When O-deficient, Al-doped monoclinic HfO2 (P21/c), 18.8% of cation sites holding Al and 4.69% of O sites empty for charge neutrality (no applied stress, one SQS realization with cell contents Hf26Al6O61) is calculated with r2SCAN+rVV10, the effective coordination number of Al is 5.0, the mean bond length of Al is 1.891 Å, the effective coordination number of Hf is 6.4, the mean bond length of Hf is 2.107 Å, the effective coordination number of O is 3.1 and the mean bond length of O is 2.058 Å.